First-principles data

Compound  Symmetry  Case  Functional  Remark  Result
amorphous HfO2 surface at a coverage of 6.7 F atoms per nm²  -  C atom (bonded to H and 2 O) of intact adsorbed HCOOH, adsorbed at an areal density of 0.84/nm²  r2SCAN on r2SCAN+rVV10 geometries  one small patch, and a learned potential made the glass; the surface is metastable, as it has a lower form; at best metastable, as a reacted form is lower; a bond of the surface opens  C Bader charge (ground state) 1.65 e
bare Cu(100) slab  -  C atom (bonded to 3 H and Si; one of 2 alike) of intact adsorbed SiMe2(NMe2)2, adsorbed at an areal density of 0.99/nm²  r2SCAN on r2SCAN+rVV10 geometries  -  C Bader charge (ground state) -0.77 e; initial-state C 1s CLS range over like atoms (max − min) 0.20 eV
monoclinic zirconium dioxide  P2_1/c  complex formed by carbon substituting for oxygen and hydrogen at an interstitial site, charge +3, on the O site with 3 Zr at 2.05 to 2.16 Å, atom: C with 1 H at 1.09 Å, 2 O at 1.44 to 1.46 Å and 3 Zr at 2.24 to 2.77 Å, part of the defect  DFT (r2SCAN)  -  net Bader charge on C in the ground state 0.49 e